Cs2H2Te (#15) (biaxial ε_∥ = +1%, (010) plane) was studied in LDA (remark: doubtful), where its hole effective mass m_h* harmonically averaged over directions equals 1.900 m_0.
Al5InSb2As4 (#156) was studied in revTPSS, where its hole effective mass m_h* harmonically averaged over directions equals 0.209 m_0 and its median energy of optical transitions equals 3.980 eV.
C4H8N10O8 (#2) (under biaxial strain of +3% in the (001) plane, other dimensions fixed) was studied in r2SCAN+D3(BJ) (remark: doubtful), where its hole effective mass m_h* harmonically averaged over directions equals 8.037 m_0.
Within r2SCAN, Ca2Al2O5 (Immm) (on the lattice of Sr2Al2O5) (remark: doubtful) is found to have a hole effective mass m_h* harmonically averaged over directions of 1.761 m_0.
Pb3Si3N8 (#174) was studied in PBEsol+D3 (remark: doubtful: the gap is so narrow that the bands may be inverted), where its hole effective mass m_h* harmonically averaged over directions equals 1.352 m_0.
Within r2SCAN, GaAl2N3 (Amm2) is found to have a hole effective mass m_h* harmonically averaged over directions of 0.513 m_0.
InGaS2Se (#8) was studied in r2SCAN, where its hole effective mass m_h* harmonically averaged over directions equals 0.899 m_0, its VRH shear modulus G equals 16.31 GPa, its Young's modulus (Voigt–Reuss–Hill average) equals 41.50 GPa, its VRH Poisson's ratio equals 0.272 and its longitudinal sound speed in the polycrystalline material equals 3.472 km s⁻¹.
Within r2SCAN, C7H5BrO2 (#4) (remark: doubtful) is found to have a hole effective mass m_h* harmonically averaged over directions of 2.496 m_0.
ScAl6BP8 (#156) was studied in PBEsol, where its hole effective mass m_h* harmonically averaged over directions equals 0.439 m_0.
lanthanum oxyorthosilicate (#15) (biaxial ε_∥ = +3%, (001) plane) was studied in r2SCAN+SOC (remark: doubtful), where its hole effective mass m_h* harmonically averaged over directions equals 2.423 m_0.
Within r2SCAN+D3(BJ), C2As2F12N2Te4 (#14) (remark: doubtful) is found to have a hole effective mass m_h* harmonically averaged over directions of 4.176 m_0.
Within r2SCAN+rVV10, triclinic silver dimolybdate (biaxial ε_∥ = +1%, (100) plane) (remark: doubtful) is found to have a hole effective mass m_h* harmonically averaged over directions of 1.926 m_0.
TlCaSbCl6 (#149) (in the unit cell of CsCaSbCl6) was studied in MS2, where its hole effective mass m_h* harmonically averaged over directions equals 2.629 m_0.
Al2Se5 (#12) (at p = 3 GPa) was studied in r2SCAN+D3(BJ), where its hole effective mass m_h* harmonically averaged over directions equals 0.777 m_0.
Rb2ScSbSe4 (#10) was studied in HSE06 (remark: doubtful), where its hole effective mass m_h* harmonically averaged over directions equals 0.581 m_0.
rubidium germanium chloride (#31) was studied in WC, where its hole effective mass m_h* harmonically averaged over directions equals 1.705 m_0.
Rb3NbO4 (#121) (biaxial ε_∥ = +4.5%, (100) plane) was studied in SCAN+rVV10 (remark: doubtful), where its hole effective mass m_h* harmonically averaged over directions equals 4.343 m_0.
cubic BZO (#221) (biaxial ε_∥ = -2%, (110) plane) was studied in TM, where its hole effective mass m_h* harmonically averaged over directions equals 1.278 m_0, its E(ε) − E(0) equals 12.96 meV per atom and its mean in-plane stress (negative in compression) equals -6.944 GPa.
NaCaSb (#216) was studied in LDA (remark: doubtful), where its hole effective mass m_h* harmonically averaged over directions equals 1.974 m_0.
Mg8S5Se2Te (#156) was studied in r2SCAN, where its hole effective mass m_h* harmonically averaged over directions equals 0.478 m_0.
Within r2SCAN, IrSbP (P21/c) (remark: doubtful) is found to have a hole effective mass m_h* harmonically averaged over directions of 0.320 m_0.
Within PBEsol+U+D3(BJ)-ATM, Gd6UO12 (R-3) (remark: doubtful) is found to have a hole effective mass m_h* harmonically averaged over directions of 1.967 m_0.
Within LDA, C12H10I2CdN2O4 (#2) is found to have a hole effective mass m_h* harmonically averaged over directions of 0.754 m_0.
ZrP2O6H2 (#164) (biaxial ε_∥ = +0.8%, (0001) plane) was studied in HLE17 (remark: doubtful), where its hole effective mass m_h* harmonically averaged over directions equals 2.429 m_0.
Within HLE16, In2B2N3As (#44) (remark: doubtful: the gap is so narrow that the bands may be inverted) is found to have a hole effective mass m_h* harmonically averaged over directions of 0.219 m_0.
K2CdGeO4 (#82) was studied in LDA (remark: doubtful), where its hole effective mass m_h* harmonically averaged over directions equals 5.174 m_0.
Within MVS, NaAg3HfTe4 (#215) is found to have a hole effective mass m_h* harmonically averaged over directions of 0.543 m_0.
Ge2N2O (#44) (biaxial ε_∥ = +2%, (100) plane) was studied in r2SCAN+rVV10, where its hole effective mass m_h* harmonically averaged over directions equals 1.323 m_0, its E(ε) − E(0) equals 5.178 meV per atom and its mean in-plane stress (negative in compression) equals 3.468 GPa.
Al6Si5 (R-3c) was studied in LMBJ, where its hole effective mass m_h* harmonically averaged over directions equals 0.377 m_0.
CrGaB2O6 (R-3) (+2.25% uniaxial strain along [0001], other dimensions held) was studied in rSCAN (remark: doubtful), where its hole effective mass m_h* harmonically averaged over directions equals 3.309 m_0.
Ba2Cu2Cd2Te5 (P1) was studied in PBEsol, where its hole effective mass m_h* harmonically averaged over directions equals 0.343 m_0.
Within r2SCAN, Cs2PbTe2 (#72) (biaxial ε_∥ = +2.4%, (001) plane) (remark: doubtful) is found to have a hole effective mass m_h* harmonically averaged over directions of 7.650 m_0.